According to r2SCAN+U shifted to the HSE06 gap, Ni2ScGeO6 (P1) has a calculated offset of the absorption onset above the band gap of 0.03 eV, a photon energy at which the direct absorption coefficient reaches 10 μm⁻¹ of 2.24 eV, a direct absorption coefficient at 589 nm of 0.00 per μm and a limiting efficiency of a 0.5-micrometre-thick solar cell based on the direct absorption spectrum of 18.3 %.
According to r2SCAN+rVV10, AlPSe4 (C2/c) has a hole effective mass along b of 1.8 mₑ, a hole mass 19° off the bc-plane normal of 2.1 mₑ and a hole eff. mass (19° from c) of 3.0 mₑ.
According to r2SCAN meta-GGA, Ag3Zn5 (Cmmm) has a shear modulus μ of 26.2 GPa, a Young's modulus of 72.6 GPa, a Poisson's coefficient ν of 0.38, a volumetric mass density of 8.91 g/cc, a bulk modulus of 105 GPa and a universal anisotropy index A^U of 14.
At the r2SCAN meta-GGA level, Ca2LaAg4 (Immm) shows a Re εr at 633 nm wavelength of -8.3 and an ε2 at 633 nm of 8.4.